monoclinic Na2CS3 in No. 15 / r²SCAN / formation energy: -0.52 eV per atom
Gd3BiMnTi3O14 in R-3m / HSE06 / calculated least direct gap: 3.19 eV / calculated band gap with spin-orbit coupling: 3.11 eV
rhombohedral Ti7MoN8 in No. 160 / r²SCAN with the coupling to phonons / Sommerfeld coefficient γ in r2SCAN: 25.04 mJ/(mol K²)
Pt6HfO8 in Fm-3m / r²SCAN / calculated least direct gap: 1.81 eV